Task: estimate the DFT-r2SCAN result for Ti-site Bi in amorphous TiB₂ (averaged over the different sites) (remark: not checked against measurements; a learned potential made the glass; some hops differ from the host atom's; only 2 sites gave a value; sites were chosen for an easy hop of the host's atom).
Answer: activation energy of the vacancy hop relative to Ti's own (barrier difference less binding) -0.89 eV